DFT results

## SrAuCuGe2 (space group I-4m2, No. 119)
PET-OMat-S (machine-learned potential) results
elastic constant C44: 18.64 GPa
Poisson's ratio (Hill average): 0.338
longitudinal speed of sound in a polycrystal: 3.486 km/s
transverse speed of sound in a polycrystal: 1.726 km/s
elastic Debye temperature: 210.5 K

## LiBaInBi2 (space group I-4m2, No. 119)
PET-OMat-S (machine-learned potential) results
elastic constant C44: 3.75 GPa
Poisson's ratio (Hill average): 0.391
longitudinal speed of sound in a polycrystal: 2.451 km/s
transverse speed of sound in a polycrystal: 1.036 km/s
elastic Debye temperature: 108.4 K

## Ti2PdNi3Al2 (space group P-4m2, No. 115)
MACE-MPA-0 (machine-learned potential) results
elastic constant C44: 83.95 GPa
Poisson's ratio (Hill average): 0.372
longitudinal speed of sound in a polycrystal: 5.551 km/s
transverse speed of sound in a polycrystal: 2.507 km/s
elastic Debye temperature: 354.6 K

## KBaHgSb (space group F-43m)
vdW-DF3-opt2 results
elastic constant C44: 18.57 GPa
Poisson's ratio (Hill average): 0.243
longitudinal speed of sound in a polycrystal: 2.836 km/s
transverse speed of sound in a polycrystal: 1.653 km/s
elastic Debye temperature: 167.3 K

## Zn2HfTiO6 (space group R3, No. 146)
SevenNet-l3i5+D3(BJ) (machine-learned potential) results
elastic constant C44: 67.60 GPa
Poisson's ratio (Hill average): 0.335
longitudinal speed of sound in a polycrystal: 6.410 km/s
transverse speed of sound in a polycrystal: 3.194 km/s
elastic Debye temperature: 480.2 K

## Hf2GaO (space group R3m, No. 160)
MACE-MPA-0 (machine-learned potential) results
remark: doubtful: it relaxed to a cell whose proportions differ from the given one's by over 8%
elastic constant C44: 81.71 GPa
Poisson's ratio (Hill average): 0.331
longitudinal speed of sound in a polycrystal: 4.194 km/s
transverse speed of sound in a polycrystal: 2.108 km/s
elastic Debye temperature: 280.7 K

## LuPdSi (space group P63/mmc)
PET-MAD-S 1.6 (machine-learned potential) results
elastic constant C44: 56.80 GPa
Poisson's ratio (Hill average): 0.299
longitudinal speed of sound in a polycrystal: 4.163 km/s
transverse speed of sound in a polycrystal: 2.229 km/s
elastic Debye temperature: 282.5 K

## LaGaSiN (space group P4/nmm, No. 129)
PET-OMat-S (machine-learned potential) results
elastic constant C44: 31.77 GPa
Poisson's ratio (Hill average): 0.371
longitudinal speed of sound in a polycrystal: 4.381 km/s
transverse speed of sound in a polycrystal: 1.981 km/s
elastic Debye temperature: 253.1 K

## Hf3W2 (space group R-3m, No. 166)
PET-OMAD-S (machine-learned potential) results
elastic constant C44: 44.33 GPa
Poisson's ratio (Hill average): 0.345
longitudinal speed of sound in a polycrystal: 3.577 km/s
transverse speed of sound in a polycrystal: 1.740 km/s
elastic Debye temperature: 218.8 K

## TiVW2 (space group F-43m, No. 216)
PBEsol results
elastic constant C44: 69.23 GPa
Drude plasma energy (mean over directions): 7.503 eV
resistivity times mean free path, ρλ (mean over directions): 4.697 10⁻¹⁶ Ω m²
Poisson's ratio (Hill average): 0.352
longitudinal speed of sound in a polycrystal: 5.072 km/s
transverse speed of sound in a polycrystal: 2.426 km/s

## TiTaNbAl (space group F-43m)
SOGGA results
elastic constant C44: 72.23 GPa
Poisson's ratio (Hill average): 0.358
longitudinal speed of sound in a polycrystal: 5.178 km/s
transverse speed of sound in a polycrystal: 2.436 km/s
elastic Debye temperature: 319.8 K

## CaAgSi3 (space group I4mm, No. 107)
PET-MAD-S 1.6 (machine-learned potential) results
elastic constant C44: 30.27 GPa
Poisson's ratio (Hill average): 0.379
longitudinal speed of sound in a polycrystal: 5.093 km/s
transverse speed of sound in a polycrystal: 2.251 km/s
elastic Debye temperature: 284.6 K